{"compound": "Cs3TlV2Cl9", "space_group": "C2/m", "method": "r²SCAN+U+rVV10", "average volume per atom [Å3/atom]": 28.8}
{"compound": "Li8Nb2O9", "space_group": "P-1", "method": "r2SCAN", "ratio of bulk to shear moduli (K/G)": 1.49, "longitudinal sound velocity vL [km/s]": 7.51, "transverse elastic wave velocity vt [km/s]": 4.47, "vm [km/s]": 4.94, "Debye temperature TD [K]": 696, "minimum lattice thermal conductivity [W m-1 K-1]": 2.0}